Computed values

[r2SCAN meta-GGA] NaLiZnPbSe4 (Pc): mean atomic volume = 27.8 Å3/atom
[PBEsol on HSE06 bands + spin-orbit coupling] α-MoTe2, under uniaxial strain of -0.5% in the [11-20] direction (remark: doubtful): direction-averaged μ_e at 300 K = 155.0 cm2/V·s